First-principles data

We ran r²SCAN+rVV10 on a single Y atom adsorbed on Al(111) and found that its d_TS(ad–Al), shortest, lowest-barrier hop is 2.81 Å, its h_TS of the easiest hop (zero at the clean surface's outermost atom) is 2.19 Å and its size of the adatom's Hirshfeld spin moment at the activated state of the easiest hop is 0.00 μB.